crystal  functional  remark  log10 of the rate constant of the forward reaction in s⁻¹ at 200 °C  log10 of the rate constant of the forward reaction in s⁻¹ at 300 °C  log10 of the rate constant of the forward reaction in s⁻¹ at 400 °C  log10 of the reverse rate coefficient in s⁻¹ per surface site at 300 °C, for unit coverages of the reacting species
the reaction AlH(N(CH3)3)* → AlH* + N(CH3)3* on Al/Co-terminated CoAl(110)  harmonic transition-state theory on r2SCAN+rVV10//rev-vdW-DF2  the same calculation in rev-vdW-DF2 missed its lab check on barriers; the slab's lower magnetic state isn't used; further bonds break past the saddle  -0.9  1.8  3.7  8.7